[r²SCAN ΔSCF on r²SCAN+rVV10 geometries] adsorbate-free hexagonal La2O3(0001), surface O atom (bonded to 4 La; 0.8 Å below the adsorbate-free surface's top heavy atom) beside reacted HF (split into F (on La) and H (on O)), coverage 0.83 per nm² (remark: its lab check passed, but had no case like this; the substrate's O line converged slowly; other products may be lower; a little less sure, as it converged slowly): O 1s chemical shift referenced to the substrate's own O 1s line = -0.03 eV, O 1s core-level shift from the substrate line (final-state part only) = 0.18 eV
[DFT (r2SCAN)] amorphous Ga-Zn oxide (Ga:Zn = 5:1), O atom (bonded to 3 Ga; 3.73 Å from the defect) at interstitial H (charge -1; as a hydroxyl; nearest metals Ga at 2.3 Å, Ga at 2.5 Å, Ga at 2.6 Å, Zn at 2.7 Å and Ga at 2.9 Å) (remark: such values missed their lab check; a learned potential made the glass; metals trap two of the electrons): oxygen-17 quadrupolar coupling C_Q = 5.52 MHz, asymmetry parameter η of the electric field gradient tensor = 0.38
[r²SCAN on HSE06 geometries] α-aluminum(III) oxide (space group R-3c, No. 167), carbon–fluorine defect pair (C_O–F_O), charge 0, spin 1/2, about C1 symmetry, nucleus: F with 2 Al at 1.84 to 1.90 Å, part of the defect, 2.71 Å from the atom with the most spin: atomic spin population (Voronoi partitioning) = 0.001 electrons
[optB88-vdW//rev-vdW-DF2] Mo(N(CH3)2)4 adsorbed on Mo(321) precovered with 3.0 N(CH3)2 per nm², 1.67 nm² cell (remark: the same calculation in rev-vdW-DF2 missed its lab check on clean surfaces): adsorption energy (negative values indicate binding) = -2.09 eV